Computed values

Q: What does rev-vdW-DF2 give for a supported Au_6 cluster on a single layer of MoSe2 (most stable configuration found, no reaction with the surface) (remark: the same calculation in r2SCAN+rVV10 missed its lab check)?
A: The E_b/n relative to isolated adatoms (positive = attractive) is 1.31 eV, the energy cost of splitting off one atom as an isolated adatom is 2.10 eV, the formation energy per atom relative to the bulk metal is 1.11 eV, the average binding energy per atom of the supported cluster, free-atom reference (positive = bound) is 2.26 eV, the fragmentation energy, N → 4 + 2 atoms, both fragments adsorbed is 1.56 eV and the fragmentation energy, N → 3 + 3 atoms, both fragments adsorbed is 2.37 eV.

Q: What does optB88-vdW//rev-vdW-DF2 give for Al(CH3)3Cl* + Rh(CO)2* → Al(CH3)2Cl* + Rh(CH3)(CO)2* on Rh(100) (remark: the same calculation in rev-vdW-DF2 missed its lab check; the path may rise further; a lower minimum lies just before the saddle; only an estimate, as no saddle converged; further bonds break past the saddle)?
A: The activation energy relative to the separately adsorbed reactants is 0.45 eV.

Q: What does r²SCAN+rVV10//rev-vdW-DF2 give for the reaction Ti(N(CH3)2)2Cl2* → Ti(N(CH3)2)Cl2* + N(CH3)2* on Al-terminated γ-TiAl(110) precovered with 6.6 H per nm² (simulation cell of 1.37 nm² in the surface plane) (remark: the same calculation in rev-vdW-DF2 missed its lab check on clean surfaces' barriers; the energy of spin polarization is rev-vdW-DF2's; the layer rearranges into a lower form than its reference; counts from the reactant's rearranged layer; the slab's lower magnetic state isn't used)?
A: The reaction barrier measured from the adsorbed reactant is 0.91 eV.

Q: What does transition-state theory on r²SCAN+rVV10 give for the etch step (*N)2(*NH)SiCl + HF(g) + HF(g) → (*N)2SiClF + *NH2 + HF(g) (HF breaking the Si-N back bond (to *NH), with a second HF as the proton's relay) on β-Si3N4(0001) with 6.0 × 10¹⁴ Cl/cm² and 6.0 × 10¹⁴ NH/cm² (periodic slab with a lateral area of 1.50 nm²) (remark: this method missed its lab check on barriers; a higher saddle may lie on the way; the path runs on past a lower adduct; the products lie above the transition state)?
A: The log₁₀ of the surface reaction rate constant k (s⁻¹) from the adsorbed state at 25 °C is -16.7, the log₁₀ of the surface reaction rate constant k (s⁻¹) from the adsorbed state at 250 °C is -4.5 and the log₁₀ of the surface reaction rate constant k (s⁻¹) from the adsorbed state at 600 °C is 1.9.

Task: estimate the RPBE at r²SCAN's lattice result for a complex of a vacancy on the Ge sublattice and a H interstitial in alpha-quartz GeO2 (charge state -3, C1 symmetry).
Answer: H-O bond distance at the defect in the 72-site cell with one k-point 1.065 Å and r(H···O) (defect H to nearest acceptor it faces, 72-site cell, 1×1×1 k-mesh) 1.464 Å

Task: estimate the r2SCAN result for C on O's site next to La on Hf's site in monoclinic HfO2 (space group P21/c) (on the O site with 3 Hf neighbours at a mean 2.08 Å, net spin 0 μB at charge +3 and 1 μB at charge +2) (remark: it has rearranged away from the named sites; such energies were too low in their lab check).
Answer: classical (Franck-Condon) emission energy for radiative electron capture at charge +3 1.15 eV and E_abs for electron photoemission to the conduction band from q = +2 (vertical) 3.82 eV

Q: What does HSE06 give for an N atom (bonded to 3 Si at 1.76 to 1.77 Å; 3.4 Å from the defect's centre; 0.7 Å into the amorphous Si3N4 from the interface) at an N vacancy (charge 0; spin moment 1 μB; 1.2 Å into the amorphous Si3N4 from the interface) in a stack of Si3N4/Si(111) interface (remark: one small model of the interface)?
A: The nitrogen partial atomic charge (IAO scheme, ground state) is -1.07 e.

Q: What does r²SCAN-D4//ωB97X-D3(BJ) give for the gas-phase ligand exchange TaH2Cl3 + AlH3 → TaH3Cl2 + AlH2Cl (remark: not checked against measurements)?
A: The reaction enthalpy ΔH_r (298 K) is -5.9 kJ/mol.

Task: estimate the r2SCAN result for a regular In-O bond near the interface of Al2O3 on cation-terminated In0.5Ga0.5As(001) (0.5 Å into the amorphous Al2O3 from interface 1, the upper cation-terminated (001) face of In0.5Ga0.5As against Al2O3, total charge 0, reaction: among the atoms of In-O + HF, a step that breaks In-O and F-H and forms O-H) (remark: one path at one site in one model; a more direct path may be much lower; only H's modes are counted; not checked against measurements).
Answer: ZPE correction to the forward barrier (H) 0.001 eV, ZPE(TS) − ZPE(initial state), D isotope 0.001 eV, ΔZPE‡_rev (H) -0.076 eV, ΔZPE of the reverse barrier with deuterium -0.054 eV, zero-point energy contribution to ΔE of reaction, with hydrogen 0.077 eV and ZPE correction to the reaction energy (D) 0.054 eV

Task: estimate the ωB97M-V/C-PCM//B3LYP-D4 with no outer waters result for the substitution of C2H3O2⁻ for H2O in aqueous [Ir(H2O)6]³⁺ to form [Ir(C2H3O2)(H2O)5]²⁺ (ligand, in any protonation state: acetate) (remark: the same calculation in ωB97M-V/SMD missed its lab check).
Answer: log K for binding at 25 °C 26.7

Task: estimate the HSE06 ΔSCF on r²SCAN geometries result for a Ga atom (neighbours O at 1.83, 1.84, 1.84 and 1.92 Å; nearest metal Ga at 2.81 Å; 3.63 Å from the defect) at interstitial H (charge +1; as a hydroxyl; nearest metals Ga at 2.3 Å, Ga at 2.4 Å, Ga at 2.7 Å, Ga at 2.9 Å and Ga at 3.0 Å) in amorphous Ga-Zn oxide (Ga:Zn = 5:1) (remark: not checked against measurements; a learned potential made the glass; without the cell's charged background, about 0.2 eV higher per unit of positive charge).
Answer: Ga 2p core-level binding energy shift relative to the Ga average in the defect-free film -0.25 eV

Q: What does r²SCAN+rVV10 on r²SCAN geometries give for the recoil ejection of I from the surface of Si(111) with an on-top H monolayer (one per top Si) in which I replaces H at an areal density of 0.9 nm⁻² (outermost I atom with 1 I-Si bond to the surface, recoil along the outward surface normal, 1.15 nm² cell, 0 K) (remark: the same calculation in r2SCAN missed its lab check on differences between elements' cohesive energies)?
A: The neutral I removal energy at frozen geometry is 3.27 eV.

Q: What does HSE06-D3//r²SCAN+rVV10 give for NH2 adsorbed on bare monoclinic ZrO2(001) (coverage 0.93 per nm², intact) (remark: not checked against measurements; the surface is metastable, as it has a lower form)?
A: The binding energy to the surface (negative if bound) is -1.51 eV.

Task: estimate the HSE06 on r²SCAN geometries result for an O atom (bonded to 2 In and 1 Zn; to 3 In and 1 Zn without the defect; 3.04 Å from the defect) at an O vacancy holding two H (charge 0; as two H on metals; the missing O was bonded to 3 In and 1 Ga; nearest metals Ga at 1.8 Å, In at 2.3 Å, In at 2.4 Å, In at 2.5 Å and In at 3.6 Å) in In-Ga-Zn oxide (amorphous, 10:1:1 metal atomic ratio) (remark: such values missed their lab check; a learned potential made the glass; includes a lasting rearrangement of the glass).
Answer: ¹⁷O QCC (C_Q) 1.69 MHz

Q: What does PBE0-D4//rev-vdW-DF2 give for solid Gd(C11H21Si2)3 (C11H21Si2 has SMILES C[Si](C)(C)c1cc[c-]([Si](C)(C)C)c1) (molecular crystal, P21/c symmetry, primitive-cell Z = 4, hypothetical structure with the Y analogue as template) (remark: the same calculation in rev-vdW-DF2 missed its lab check on differences between like compounds)?
A: The energy of sublimation in the static-lattice approximation is 153.8 kJ/mol, the sublimation enthalpy at 298 K, estimated as the static lattice energy magnitude minus 2RT is 148.8 kJ/mol and the dispersion component (D4) of the static energy of sublimation is 192.5 kJ/mol.

Task: estimate the r²SCAN on PBEsol geometries result for site-exchange disorder in ScAl (space group Pm-3m) (Bragg–Williams order parameter 0.75, with 1 for perfect order and 0 for complete disorder, initialized ferromagnetically) (remark: this functional tends to overestimate metals' moments; relaxed without spin).
Answer: N(E_F) 0.63 states/(eV atom) and excess energy per atom over the defect-free crystal 0.095 eV atom⁻¹

Task: estimate the HSE06 on r²SCAN geometries result for an O atom (bonded to 2 In and 1 Ga; to 2 In and 2 Ga without the defect; 2.90 Å from the defect) at an O vacancy (charge +2; the missing O was bonded to 1 In, 2 Ga and 1 Zn; nearest metals In at 2.4 Å, Ga at 2.5 Å, Zn at 2.7 Å, Ga at 2.8 Å and Zn at 3.2 Å) in amorphous In-Ga-Zn oxide (In:Ga:Zn = 1:4:1) (remark: such values missed their lab check; a learned potential made the glass; includes a lasting rearrangement of the glass).
Answer: ¹⁷O QCC (C_Q) 5.06 MHz

Q: What does PBE0-D3(BJ)/SMD//B3LYP-D4 give for the aqueous oxidation of the Si-As bond of SiH2(OH)-AsH2 (a cluster model of arsenic-doped silicon) by H2SO5 (3 extra waters included explicitly, relative to the preassociated etchant at 1 M, multistep oxidation path) (remark: this method missed its lab check)?
A: The ΔG(separated reactants → reactant complex) at 25 °C is 9.8 kJ/mol, the Gibbs energy of TS-1 relative to the free reactants, As-O forms and O-O breaks, at 25 °C is 63.3 kJ/mol, the Gibbs energy of the intermediate relative to the separated reactants (with the bond whole after the oxidant has split, 25 °C) is -272.6 kJ/mol, the Gibbs energy of the second transition state relative to the separated reactants, Si–O forms and Si–As breaks, 25 °C is -257.1 kJ/mol and the relative Gibbs energy of the post-reaction complex (25 °C, separated reactants as zero) is -369.2 kJ/mol.

Task: estimate the G0W0@ωB97X-D3(BJ)//ωB97X-D3(BJ) result for gaseous Sb(CF3)Cl2 (name: dichloro(trifluoromethyl)antimony).
Answer: binding energy of the occupied level numbered 1 from the HOMO, degenerate sets counted once 10.6 eV

Q: What does PBEsol on rescaled r²SCAN geometries give for a self-supporting film (orientation (11-20), thickness 1.2 nm) of Ni2Al3 (space group P-3m1) (number of atomic layers N = 6) (remark: this method missed its lab check on elements' work functions)?
A: The work function Φ is 4.78 eV.

Q: What does PBEsol ΔSCF on r²SCAN+rVV10 geometries give for a surface Ge atom (bonded to Si and 2 Ge, and to Mo of the adsorbate; 0.5 Å below the adsorbate-free surface's top heavy atom) beside reacted Mo(CO)6 (split into C5MoO5 (on Ge and Si) and CO (on Si)) on uncovered (100) face of Si0.5Ge0.5, reconstructed into asymmetric dimers with primitive (2×2) periodicity (θ = 0.82 nm⁻²) (remark: its lab check passed, but had no case like this; one random arrangement of the alloy; a 3p hole stands in for the 3d one; other products may be lower)?
A: The Ge 3d5/2 BE (vs. E_vac of the adsorbate-free surface, one-point calibration to experiment) is 33.97 eV and the Ge 3d5/2 chemical shift referenced to the substrate's own Ge 3d5/2 line is 0.05 eV.

Q: What does LAK on r²SCAN geometries give for a Zn atom (bonded to 4 O at 1.92 to 2.22 Å) (the lower in coupling of 2 such) in amorphous gallium zinc oxide with an atomic Ga:Zn ratio of 1:1 (pristine, quenched model 5) (remark: such values missed their lab check; a learned potential made the glass)?
A: The ⁶⁷Zn NMR quadrupolar coupling parameter C_Q is 28.1 MHz.

Q: What does rev-vdW-DF2//r²SCAN+rVV10 give for Sn(NMe2)4 adsorbed on Ge(100)-(2×1), with one OH and one H on each dimer, and every OH on the same side of the row (coverage 0.78 per nm², reacted: SnC8H25N4O (with OH from the surface, on Ge)) (remark: not checked against measurements; other products may be lower)?
A: The reactive adsorption energy relative to the gas-phase molecule (negative = exothermic) is -1.16 eV.

Q: What does HSE06 give for a complex of Zr substituting for Al and a H interstitial in alpha-Al2O3 (space group R-3c) (energetically preferred configuration in each charge state) (remark: the pair may not be bound; not checked against measurements)?
A: The formation energy change ΔE_form at the VBM for defect charge +2 and a -1.5% hydrostatic change in cell volume is 403 meV, the formation energy change ΔE_form at the VBM for defect charge +2 and a +1.5% hydrostatic change in cell volume is -399 meV, the formation enthalpy change of the defect in charge state +2 with -2% equibiaxial strain in the (001) plane, Fermi energy at the valence-band edge is 743 meV, the formation enthalpy change of the defect in charge state +2 with +2% equibiaxial strain in the (001) plane, Fermi energy at the valence-band edge is -315 meV, the formation enthalpy change of the defect in charge state +2 with uniaxial loading along [100] to -1% strain, preferred orientation, Fermi energy at the valence-band edge is 82 meV and the formation enthalpy change of the defect in charge state +2 with uniaxial loading along [100] to +1% strain, preferred orientation, Fermi energy at the valence-band edge is -80 meV.

Task: estimate the r²SCAN+rVV10 result for the band of the Si-O stretch of OH bonded to Si and Zn (one mode per cell) at the reacting site before the step Zn-O-H* + HfCl4 → Zn-O-HfCl3* + HCl (earlier: ZnMe2 binds at O-H and loses Me as CH4, then H2O replaces the grafted group's Me with OH, releasing CH4) on (101)-oriented alpha-cristobalite SiO2 with 4.9 Q3 Si-OH surface sites per nm² (lateral cell size 1.6 nm²) (remark: not checked against measurements).
Answer: IR intensity per cell with the field normal to the surface 31 km/mol

Q: What does PBEsol give for polar orthorhombic ZrO2 (Pca2₁) with N on 3.12% of anion sites, charge-compensated by vacancies on 1.56% of O sites (epitaxially constrained to the polar phase's +2% biaxially strained (111) plane, in its own most stable orientation, Zr32O61N2 cell) (remark: not checked against measurements)?
A: The energy above the polar Pca2_1 film is 0.0 meV per formula unit.

Task: estimate the transition-state theory with Eckart tunneling on PBE0-D3(BJ)//ωB97X-D3(BJ) result for the gas-phase abstraction Cu(P(CH3)3)(acac) + Cl → Cu(P(CH2)(CH3)2)(acac) + HCl (acac: acetylacetonate) (remark: not checked against measurements; overstated, as the saddle lies below the reactants; the pair may be trapped as a complex).
Answer: log10 of the high-pressure-limit rate constant (cm³ molecule⁻¹ s⁻¹) at 100 °C -9.4, log10 of the high-pressure-limit rate constant (cm³ molecule⁻¹ s⁻¹) at 200 °C -9.3, log10 of the high-pressure-limit rate constant (cm³ molecule⁻¹ s⁻¹) at 300 °C -9.3 and log10 of the high-pressure-limit rate constant (cm³ molecule⁻¹ s⁻¹) at 400 °C -9.3

Task: estimate the LAK on r²SCAN geometries result for an In atom (bonded to 5 O; to 6 O without the defect; 3.38 Å from the defect) at interstitial H (charge -1; as a hydroxyl; nearest metals In at 2.3 Å, In at 2.4 Å, In at 2.7 Å, In at 2.9 Å and In at 2.9 Å) in amorphous indium gallium oxide with an atomic In:Ga ratio of 3:1 (remark: such values missed their lab check, which had only other elements; a learned potential made the glass; metals trap two of the electrons, and in HSE06 such forms are almost never as stable as charge +1).
Answer: nuclear quadrupole interaction constant C_Q(¹¹⁵In) 185 MHz

Q: What does RPBE//rev-vdW-DF2 give for HCOOH* dissociation to CHOH* + O* on CO/Ru(10-15) with 8.9 CO species/nm² (simulation cell of 1.35 nm² in the surface plane) (remark: not checked against measurements; the layer rearranges into a higher form than its reference, and a lower one may exist; the search may have missed a lower arrangement of the layer)?
A: The reaction energy at infinite separation of the adsorbed species is 0.80 eV.

Task: estimate the r²SCAN molecular dynamics result for the recoil ejection of O from the surface of uncovered amorphous InGaZnO4 surface (O given 8.014 eV along the outward surface normal, 1 O-Zn and 2 O-Ga bonds to the rest of the surface, Δz = 0.90 Å below the highest atom, 1.16 nm² cell, 0 K, single run) (remark: a learned potential made the glass).
Answer: potential energy change at 5.57 fs 0.92 eV, potential energy change at 11.88 fs 3.39 eV, potential energy change at 18.79 fs 5.58 eV, potential energy change at 31.23 fs 6.59 eV, potential energy change at 47.81 fs 6.99 eV and potential energy change at 68.81 fs 7.17 eV

Task: estimate the rev-vdW-DF2 result for solid Lu(C2H12B2N)3(thf) (C2H12B2N has SMILES [BH3-][N+]([BH3-])(C)C) (molecular crystal, space group P21/c, 4 formula units per primitive cell) (remark: this method missed its lab check on differences between like compounds).
Answer: ΔZPVE (solid → vapor) -1.7 kJ/mol

Task: estimate the rev-vdW-DF2 with HSE06 band edges result for Bi substituting for Te in α-TeO2 (space group P4_12_12) (each chemical potential set to the energy per atom of the pure element) (remark: not checked against measurements).
Answer: defect formation energy E^f for a mid-gap Fermi level -0.78 eV and energetically most favorable charge state, Fermi level halfway between VBM and CBM -1 e